{"compound": "hydroxylated m-ZrO₂(1̄11) at a bridging OH coverage of 4.5 nm⁻²", "system": "Si atom (bonded to 2 H and 2 N, and to O of the surface) of intact adsorbed SiH2(NEt2)2, θ = 0.75 nm⁻²", "method": "PBEsol ΔSCF on r²SCAN+rVV10 geometries", "remark": "not checked against measurements; a bond of the surface opens", "shift in Si 2p3/2 binding energy from Si bonded to 2 H and 2 N in gas-phase SiH2(NEt2)2 [eV]": -0.44}
{"compound": "initially bare Cu₂O(111) surface at HBr coverage of 9.7 nm⁻²", "system": "in-plane supercell area: 1.24 nm2", "method": "HSE06//r²SCAN+rVV10", "remark": "a rebuilt layer, which a real surface needn't reach", "ΔE_vac vs. the unmodified surface (referenced to the potential deep in the slab) [eV]": 0.41}
{"compound": "AlSb (F-43m) with Zn on 1.56% of the Al sites (2.7×10²⁰ cm⁻³)", "system": "periodic array of neutral dopants, at the undoped r2SCAN+rVV10 lattice, no spin-orbit coupling", "method": "LAK on r²SCAN geometries", "remark": "not checked against measurements", "εv − εF [eV]": 0.112, "CBM position above EF [eV]": 1.719}
{"compound": "SiO₂ (amorphous, 4.1 surface OH per nm²)", "system": "N atom (in C2H6NSb; bonded to 2 C and Sb) of the adsorbed product of the step O-H* + O-Sb(NMe2)2* → (O)2Sb(NMe2)* + HNMe2 (earlier: Sb(NMe2)3 binds at O-H and loses NMe2 as HNMe2), θ = 0.69 nm⁻²", "method": "PBEsol ΔSCF on r²SCAN+rVV10 geometries", "remark": "not checked against measurements; one small patch, and a learned potential made the glass; the surface is metastable, as it has a lower form; the product may have lower forms; less sure, as electrons probably drifted into a level that the hole pulls down", "core-level N 1s binding-energy shift (relative to N bonded to 2 C and Sb in gaseous Sb(NMe2)3) [eV]": 0.54}
{"compound": "the reaction Hf(NH3)F3* → Hf(NH2)F3* + H* on Hf/N-terminated HfN(100)", "method": "optB88-vdW//rev-vdW-DF2", "remark": "this method puts whole depositions too far uphill", "reaction energy for separately adsorbed reactants and products [eV]": -1.62}
{"compound": "rock salt-type AlN:In,Gd (12.5% In, 12.5% Gd, relative to all cations)", "system": "zero pressure, one Al₃₆In₆Gd₆N₄₈ SQS", "method": "r²SCAN+rVV10", "remark": "this method missed its lab check", "energy relative to the wurtzite phase [meV per formula unit]": 444.5}
{"compound": "amorphous InGaZnO4 of low density (4.75 g/cm³)", "system": "In atom (neighbours O at 2.00, 2.06, 2.12 and 2.13 Å; nearest metal In at 3.20 Å; 2.42 Å from the defect) at an O vacancy holding one H (charge 0; as H on metal; the missing O was bonded to 3 In; nearest metals In at 2.2 Å, In at 2.3 Å, In at 2.4 Å, Zn at 3.2 Å and In at 3.7 Å)", "method": "HSE06 on r²SCAN geometries", "remark": "not checked against measurements; a learned potential made the glass; it may ionize in a larger cell; this method's Ga and In couplings were 30 to 70% too small in two measured radicals; the isotropic part lacks core polarization; this form is never the stable one in HSE06", "a_iso(¹¹⁵In) [MHz]": -73.0, "smallest-magnitude principal value of the ¹¹⁵In hyperfine tensor [MHz]": -65.0, "intermediate-magnitude principal value of the ¹¹⁵In hyperfine tensor [MHz]": -74.0, "¹¹⁵In hyperfine coupling tensor principal component (largest in magnitude) [MHz]": -82.0}
{"compound": "wurtzite zinc oxide", "system": "sodium interstitial (Naᵢ), defects of charge +1 at 1 × 10²⁰ cm⁻³, no scattering by free electrons or holes", "method": "r²SCAN + T-matrix and Boltzmann transport", "remark": "this method missed its lab check on dopants that give free carriers; the defect's scattering is probably a little low; the longest shear waves are probably too slow", "average rate of phonon scattering by defects at 0.5 THz [ns⁻¹]": 0.047, "average rate of phonon scattering by defects at 1 THz [ns⁻¹]": 0.65}
{"compound": "α-aluminum oxide", "system": "aluminum-site platinum (Pt(Al)), charge +2, spin 1/2, about C1 symmetry, nucleus: Pt with 6 O at 1.90 to 1.98 Å, part of the defect and with the most spin", "method": "r²SCAN on HSE06 geometries", "remark": "transition-metal guests' couplings missed their lab check; the orbital term is left out, and may be large; in a test radical the isotropic part was over 25% off the all-electron value", "¹⁹⁵Pt dipolar hyperfine constant A_dip (A∥ = A_iso + 2A_dip) [MHz]": -137}
{"compound": "amorphous In-Ga-Zn oxide (In:Ga:Zn = 3:2:1)", "system": "Ga atom (bonded to 4 O at 1.84 to 1.88 Å), defect-free, quenched sample 6", "method": "r²SCAN with semicore states", "remark": "such values missed their lab check; a learned potential made the glass; the sign means little, as η is near 1", "⁷¹Ga QCC (C_Q) [MHz]": 14.9}
{"compound": "platinum dialuminide", "space_group": "Fm3̄m", "system": "fluorine interstitial (Fᵢ), ground-state interstitial configuration, 2 Al nearest neighbours of F, Pt host atoms displaced from ideal positions, μ_F from F₂ gas", "method": "r2SCAN meta-GGA", "remark": "not checked against measurements; the lowest interstitial has a host atom off its site, which may take a high barrier to reach; in the undisturbed crystal it would dissolve less, bind to vacancies more strongly and perhaps move faster", "solution energy E_sol excluding zero-point energy [eV]": -2.41, "E_sol (with ZPE) [eV]": -2.39}
{"compound": "Sn on the Cu site at the (112)[11̄0] symmetric tilt grain boundary of θ-CuAl₂", "system": "GB solute coverage = 1.21 atoms nm⁻²", "method": "GGA-PBEsol", "remark": "not checked against measurements; may include another fault beside the boundary; a lower structure may exist", "segregation energy relative to the equivalent site in bulk CuAl₂ (negative if bound), most stable site [eV]": -0.36}
{"compound": "gaseous MgPhCl", "system": "name: chloro(phenyl)magnesium", "method": "CCSD(T)//ωB97X-D3(BJ)", "remark": "not checked against measurements", "VIE [eV]": 9.22, "AIE (cation rearranges) [eV]": 8.30, "EA (vertical) [eV]": 0.17, "electron affinity (adiabatic) [eV]": 0.81, "vertical electron detachment energy of the anion [eV]": 1.49}
{"compound": "amorphous In-Ga mixed oxide with a molar In-to-Ga ratio of 2:1", "system": "In atom (bonded to 5 O at 2.09 to 2.33 Å), pristine, quenched model 4", "method": "r²SCAN with semicore states", "remark": "such values missed their lab check, which had only other elements; a learned potential made the glass", "¹¹⁵In quadrupolar coupling constant C_Q [MHz]": 432}
{"compound": "amorphous In-Zn mixed oxide with a molar In-to-Zn ratio of 5:1", "system": "In atom (bonded to 6 O; to 5 O without the defect; 2.87 Å from the defect) at an O vacancy holding one H (charge +1; as H on metal; the missing O was bonded to 4 In; nearest metals In at 2.0 Å, In at 2.3 Å, In at 2.5 Å, In at 2.9 Å and Zn at 3.4 Å)", "method": "r2SCAN meta-GGA", "remark": "not checked against measurements; a learned potential made the glass; without the cell's charged background, about 0.2 eV higher per unit of positive charge; with the core hole its sign may differ", "ΔEB(In 1s, initial state) with respect to the pristine-film In average [eV]": 0.47, "initial-state In 1s core-level shift (CLS) from the same atom's binding energy in the pristine structure [eV]": 0.19}
{"compound": "gas-phase dissociative ionization e⁻ + BMe2(CH2Ph) → BMe(CH2Ph)⁺ (rearranged) + CH3 + 2 e⁻", "method": "B2GP-PLYP-D3(BJ)//ωB97X-D3(BJ)", "remark": "not checked against measurements", "thermodynamic threshold (T = 0 K) [eV]": 9.97}